Within ωB97M-V//r²SCAN+rVV10, the reaction AlCH3(g) + H* → AlH(CH3)* (insertion in a surface bond) at a surface Si atom on H-covered 3C-SiC(001)-2×1 (1.52 nm² cell) (remark: not checked against measurements) is found to have a precursor-state adsorption energy before reaction (negative = bound) of -0.39 eV and a reaction energy from separated reactants to product of -1.51 eV.
Within r²SCAN+rVV10, the reaction Ge-H* + AlMe3 → Ge-AlMe2* + CH4 (ligand exchange on a hydrogen-ended surface) on Ge(111) terminated by one H atom per outermost Ge atom (surface cell area 1.25 nm²) (remark: not checked against measurements) is found to have a precursor-state adsorption energy before reaction (negative = bound) of -0.45 eV, an E_rxn (separated products vs. separated reactants) of -0.91 eV, an E_rxn with the gaseous product still adsorbed, relative to the separated reactants of -1.10 eV and a desorption energy of the gaseous product of 0.19 eV.
The etch step (*O)SiF3 + H(g) → *OH + SiF3(g) (H• breaking the last Si-O back bond, from the O side; once the site has reacted with 1 HF) on a-SiO2 with F at an areal density of 4.1 × 10¹⁴ cm⁻² (site Si initially bonded to F (1.56 Å), F (1.57 Å), F (1.57 Å) and O (1.61 Å), breaking the 1.61 Å bond, 1.45 nm² cell) was studied in rev-vdW-DF2//r²SCAN+rVV10 (remark: not checked against measurements; one patch of a glass that a learned potential made; one site of one small amorphous model; the surface is metastable, as it has a lower form), where its adsorption energy of the pre-reaction complex (negative if exothermic) equals -0.04 eV and its energy of reaction for infinitely separated reactants and products equals 0.42 eV.
Within r²SCAN+rVV10, the etch step (*N)2(*NH)SiF + HCl(g) → (*N)(*NH)SiClF + *NH (HCl breaking the Si-N back bond (to *N)) on β-Si3N4(0001) with 6.0 × 10¹⁴ F/cm² and 6.0 × 10¹⁴ NH/cm² (1.50 nm² supercell) (remark: not checked against measurements) is found to have an adsorption energy of the pre-reaction complex (negative if exothermic) of -0.27 eV, a product energy relative to the separated reactants of 1.35 eV and a ΔE_rxn (separated reactants → product, best site found) of 0.52 eV.
The ligand transfer F* + HCl → Cl* + HF, which hands Cl to a top Hf atom (originally bonded to 6 F) on HfF4(-111) (1.78 nm² cell) was studied in HSE06-D3(BJ)//r²SCAN+rVV10 (remark: not checked against measurements), where its adsorption energy of the unreacted molecule (negative = exothermic) equals -0.42 eV, its reaction energy at infinite separation of both reactants and products equals 0.13 eV, its energy change from the separated reactants to the products as adsorbed, desorption not included equals -0.15 eV and its product desorption energy equals 0.28 eV.
Within RPBE//r²SCAN+rVV10, the ligand transfer O* + PF5 → O-PF4* + F*, which hands F to a top Mo atom (originally bonded to 6 O) on α-MoO3 (010), clean surface (surface unit cell of 1.29 nm²) (remark: not checked against measurements; the slab may be too thin) is found to have an adsorption energy of the unreacted molecule (negative = exothermic) of 0.27 eV.
Within ωB97M-V//r²SCAN+rVV10, the ligand transfer O* + CF4 → O-CF3* + F*, which hands F to a top Sn atom (originally bonded to 5 O) on adsorbate-free rutile-type SnO2(110) (surface unit cell of 1.29 nm²) (remark: not checked against measurements; sensitive to the slab's thickness) is found to have an adsorption energy of the unreacted molecule (negative = exothermic) of -0.48 eV and a reaction energy relative to the separated reactants of -2.14 eV.
The etch step HBr(g) → Br (on 1 Ti) + H (on 1 O), with the surface's Ti-F formed (HBr splitting its H-Br bond, starting over Ti and O) on fluorinated anatase TiO2(001) slab, terminal F density 4.7 nm⁻² (surface unit cell of 1.28 nm²) was studied in RPBE//r²SCAN+rVV10 (remark: not checked against measurements), where its adsorption energy of the unreacted molecule (negative = exothermic) equals 0.09 eV and its reaction energy relative to the separated reactants equals 0.04 eV.
Within RPBE//r²SCAN+rVV10, the ligand transfer F* + SiCl4 → Cl* + SiFCl3, which hands Cl to a top Zr atom (originally bonded to 5 F and 3 O; already with 2 Cl in place of as many F) on surface-fluorinated monoclinic ZrO2(-111) (F coverage: 18.0 atoms/nm²) (surface unit cell of 1.33 nm²) (remark: not checked against measurements; the starting surface has a lower form; the surface is metastable, as it has a lower form) is found to have an adsorption energy of the unreacted molecule (negative = exothermic) of 0.35 eV, a reaction energy at infinite separation of both reactants and products of 0.60 eV, an energy change from the separated reactants to the products as adsorbed, desorption not included of 1.35 eV and a product desorption energy of -0.75 eV.
The etch step (*GeF)(*Si)2SiF + HF(g) → (*Si)2SiF2 + *GeHF (HF breaking the Si-Ge dimer bond) on Si0.5Ge0.5(100)-(2×1), with one F on each dimer atom (at the Si that starts bonded to F at 1.60, Si at 2.35, Si at 2.36 and Ge at 2.47 Å, whose 2.47 Å bond breaks, 1.22 nm² cell) was studied in rev-vdW-DF2//r²SCAN+rVV10 (remark: not checked against measurements; one random arrangement of the alloy), where its adsorption energy of the pre-reaction complex (negative if exothermic) equals -0.51 eV.
The reaction H2 → H* + H* (dissociative adsorption) on adsorbate-free InP(110) (surface cell area 1.47 nm²) was studied in HSE06-D3(BJ)//r²SCAN+rVV10 (remark: not checked against measurements), where its precursor-state adsorption energy before reaction (negative = bound) equals -0.12 eV, its reaction energy from separated reactants to product equals 0.09 eV and its reaction energy ΔE, separated reactants → product, at the most favorable site found equals -0.35 eV.
Within RPBE//r²SCAN+rVV10, the etch step (*Si)2(*SiI)SiI + Br(g) → (*Si)2SiIBr + *SiI• (Br• breaking the Si-Si dimer bond) on Si(100)-(2×1) slab fully I-capped at the dimers, one I per dimer atom (surface unit cell of 1.18 nm²) (remark: not checked against measurements; includes the strain of a crowded layer; without the halogen atom's spin-orbit coupling) is found to have an adsorption energy of the unreacted molecule (negative = exothermic) of -0.52 eV.